Calculated properties

Formula	Space group	Method	Magnetic moment [μB per atom]
PaRuH3	Cmcm	r²SCAN	0.16
NaSnP	P63mc	r2SCAN+rVV10	0.00
strontium manganite	No. 15	r2SCAN+U	0.00
Tl2MgNiF6	P4/mmm	r2SCAN+U	0.00
YTh2SiN5	P-4c2	r²SCAN	0.00
WMn4Ni	P4/mmm	r²SCAN	0.44
lithium titanyl arsenate	No. 39	r²SCAN	0.00
Ba4InNbO8	I41/amd	r²SCAN	0.00
MoCaCs2F6	No. 225	r²SCAN	0.00
SrYMn2O6	P21/m	r²SCAN	0.70
cobalt(III) phosphate	No. 62	r2SCAN+U	0.00
CuPb2F6	No. 4	r²SCAN	0.00
beta-silver orthovanadate	-	GGA-PBE	0.00
ZnRu2Ti	No. 225	r²SCAN	0.00
LiFeF4	Immm	r2SCAN+U	0.00
LiCo2O3	Immm	r²SCAN	0.00
AuTlCl2	No. 12	r2SCAN+rVV10	0.00
SrWO4	I-42m	HSE	0.00
URbS2	No. 166	GGA-PBE	0.00
Pt2Eu2SiP	No. 187	GGA-PBE	0.00
BiNb2	No. 139	r²SCAN	0.00
CuCs4O4	No. 215	r²SCAN	0.00
Fe5Na3O8	No. 81	r2SCAN+rVV10	0.19
Fe2CuGe	F-43m	r²SCAN	0.00